Simulation summary

HSE12s run on Ta10Nb (No. 12) finished: calculated band gap = 0.0 eV